Computed values

[r2SCAN+rVV10] shorted PbTiO₃-based FeCAP (P4mm phase, (001) orientation) with Pt(001) electrodes, 21 cation planes thick, ending in PbO, fcc Pt strained to fit the film, abrupt single-domain model, planes counted from the interface that the polarization points away from (remark: not checked against measurements): out-of-plane polar offset Δz(cation–anion) at cation plane 19 = 0.46 angstrom, out-of-plane polar offset Δz(cation–anion) at cation plane 20 = 0.33 angstrom, out-of-plane polar offset Δz(cation–anion) at cation plane 21 = 0.48 angstrom
[HSE06 on r2SCAN geometries] a-InGaZnO (In:Ga:Zn = 2:2:1), O atom (bonded to 4 In; to 3 In without the defect; 2.91 Å from the defect) at interstitial H (charge -1; as H on metal; nearest metals In at 1.9 Å, In at 1.9 Å, Zn at 3.0 Å, Ga at 3.3 Å and In at 3.4 Å) (remark: such values missed their lab check; a learned potential made the glass; usually not the lowest form at this charge): C_Q (e²qQ/h) of ¹⁷O = 4.03 MHz
[LAK on r2SCAN geometries] GaN (P63mc) with Ge on 2.78% of the N sites (1.2×10²¹ cm⁻³), periodic array of neutral dopants, at the undoped r2SCAN lattice, no spin-orbit coupling (remark: not checked against measurements; the valence band edge is ill-defined): computed mean energy of the third-lowest minority-spin impurity band in the gap (above the valence band edge) = 1.43 eV, computed bottom of the third-lowest minority-spin impurity band in the gap (above the valence band edge) = 1.31 eV, computed top of the third-lowest minority-spin impurity band in the gap (above the valence band edge) = 1.61 eV, filling of the third-lowest minority-spin impurity band in the gap = 13 %, share on Ge of the third-lowest minority-spin impurity band in the gap = 31 %, share on Ge's neighbors of the third-lowest minority-spin impurity band in the gap = 26 %
[ωB97X-D3(BJ)] gas-phase reaction WCl5 + SiF(OSiH3)3 → WCl4F + SiCl(OSiH3)3, second reactant: a molecular model of a fluoride; surface modeled: silica: ΔS_rxn at 298 K and 1 bar = 26.5 J/(mol K), zero-point vibrational energy contribution to the heat of reaction = -1.2 kJ/mol
[optB88-vdW//rev-vdW-DF2] Al(CH₃)F₂* → AlF₂* + CH₃* on Mo(111) (remark: this method puts whole depositions too far uphill): reaction energy relative to isolated adsorbed species, without coadsorbate interactions = 0.21 eV
[binary-encounter-Bethe (BEB) theory on Hartree-Fock orbitals with an ωB97M-V threshold] gaseous TaCl3(OH), name: trichloro(hydroxo)tantalum (remark: not checked against measurements; Hartree-Fock's electronic state may differ from DFT's): electron-impact total ionization cross section (TICS) at 50 eV = 13.8 Å², electron-impact total ionization cross section (TICS) at 70 eV = 14.7 Å², electron-impact total ionization cross section (TICS) at 100 eV = 14.3 Å², electron-impact total ionization cross section (TICS) at 200 eV = 11.4 Å², electron-impact total ionization cross section (TICS) at 500 eV = 6.69 Å², electron-impact total ionization cross section (TICS) at 1000 eV = 4.06 Å²
[r²SCAN] wurtzite GaN with Y on 33.3% of the cation sites, (0001) film at +3% biaxial strain, one quasi-random Ga32Y16N48 cell, lowest unconstrained path found for polarization reversal in 48 formula units (remark: not checked against measurements): ferroelectric switching barrier = 45.5 meV per formula unit
[LAK on r2SCAN geometries] amorphous InZnO_x (In/Zn = 1/1), Zn atom (bonded to 4 O; 3.88 Å from the defect) at interstitial H (charge -1; as H on metal; nearest metals Zn at 1.7 Å, In at 1.8 Å, Zn at 2.5 Å, In at 2.8 Å and Zn at 3.3 Å) (remark: such values missed their lab check; a learned potential made the glass; usually not the lowest form at this charge): ⁶⁷Zn NQCC (C_Q) = -25.1 MHz
[ωB97M-V//PBE0-D3(BJ)] the gas-phase reaction Sb(OH)2 → Sb(OH) + OH (remark: not checked against measurements): BDE_298 = 333.4 kJ/mol, reaction free energy at 298 K and 1 bar = 296 kJ/mol, reaction free energy at 500 K and 1 bar = 269 kJ/mol, reaction free energy at 700 K and 1 bar = 243 kJ/mol
[transition-state theory on optB88-vdW//r2SCAN+rVV10] methylated a-SiO₂ (SiOCH model) with 2.8 Si-CH₃ and 1.4 OH per nm², reaction C5H9O2* + H2 → tBuCOOH + H* at a full inhibitor layer of pivalic acid (bound by tBuCOOH + OH* → C5H9O2* + H2O; 0.7 per nm²), surface cell area 1.45 nm², p = 10 Pa (remark: r2SCAN+rVV10 missed its lab check on layers' densities and losses; one patch of a glass that a learned potential made; the slab may have a lower form): log10 of the site-normalised net rate (s⁻¹) at 150 °C, parallel reactions not considered = -18.8, log10 of the site-normalised net rate (s⁻¹) at 250 °C, parallel reactions not considered = -14.8, log10 of the site-normalised net rate (s⁻¹) at 350 °C, parallel reactions not considered = -12.1, log10 of the site-normalised net rate (s⁻¹) at 450 °C, parallel reactions not considered = -10.1
[LAK on r2SCAN geometries] amorphous Ga-Zn oxide (Ga:Zn = 1:2), Zn atom (neighbours O at 1.85, 1.87 and 1.99 Å; nearest metal Zn at 3.08 Å; 4.14 Å from the defect) at an O vacancy (charge +1; the missing O was bonded to 4 Zn; nearest metals Zn at 1.8 Å, Zn at 2.2 Å, Zn at 2.2 Å, Zn at 2.5 Å and Zn at 3.3 Å) (remark: not checked against measurements; a learned potential made the glass; it may ionize in a larger cell; the isotropic part lacks core polarization; this form is never the stable one in HSE06): isotropic part of the ⁶⁷Zn hyperfine interaction = 19.2 MHz, ⁶⁷Zn hyperfine tensor eigenvalue closest to zero = 18.6 MHz, ⁶⁷Zn hyperfine principal value (intermediate in magnitude) = 19.1 MHz, principal ⁶⁷Zn hyperfine coupling constant of largest magnitude = 19.9 MHz
[HSE06] beta-Si3N4 [P63/m], Pt on Si's site, net spin 0 μB at charge 0 and 1 μB at charge -1 (remark: such values missed their lab check): emission bandwidth at 0 K for electron capture by a center of charge 0 = 0.43 eV, free-to-bound emission linewidth at 0 K (hole capture in charge state -1) = 0.44 eV
[PBE0-D3(BJ)//ωB97X-D3(BJ)] gas-phase dissociation thiophene → C4H3S (SMILES [c]1ccsc1) + H (remark: not checked against measurements): bond dissociation energy (BDE) at 0 K = 4.80 eV
[B2GP-PLYP-D3(BJ)//ωB97X-D3(BJ)] gas-phase dissociative ionization e⁻ + ZrCl3(StBu) → ZrCl3 + StBu⁺ (rearranged) + 2 e⁻ (remark: not checked against measurements): thermochemical reaction threshold ΔE(0 K) = 10.14 eV
[r2SCAN+rVV10] initially bare amorphous Al2O3, after adsorbing 14.4 HF per nm², 1.11 nm² cell (remark: a rebuilt layer, which a real surface needn't reach; from a provisional projection; one patch of a glass that a learned potential made; the slab may be too thin): H-O ICOHP (avg.), added H attached to 1 O = -9.27 eV, ICOBI bond index of the H–O bonds, averaged over added H with O coordination number 1 = 0.74
[ωB97M-V/C-PCM//B3LYP-D4] the aqueous cleavage of the Ge-Ge bond of Ge(OH)3-GeH3 (a cluster model of germanium) by water, 3 further explicit waters, in pure water, an alternative to the lowest path found, direct path with no adduct (remark: this method missed its lab check; ωB97M-V's barriers for Ge and SiGe are far above those from measured etch rates): effective activation Gibbs energy at 25 °C (maximum rise above the lowest preceding minimum, reactants included) = 162.9 kJ/mol